Simulation summary

GGA-PBEsol predicts that a neutral tin vacancy defect (v_Sn) (8-fold site) in Hf₅Sn₄ in #193 (36 atoms per supercell) has a N(E) within ~0.4 eV of EF of 0.556 states/eV per atom. HSE06 hybrid DFT predicts that antimony replacing silicon (Sb_Si) in Ag₂CuSiS₄ in #82 (substitution level 1/4) has a N(E) within ~0.4 eV of EF of 0.478 states/eV per atom. r2SCAN-L gives a neutral N vacancy (site 2 of 2) in Y3Zr2N4 in P-3m1 (36-atom cell) a N(E) within ~0.4 eV of EF of 0.420 states/eV per atom. WC gives Pd₄In₃Al in #123 (remark: doubtful) a N(E) within ~0.4 eV of EF of 0.325 states/eV per atom.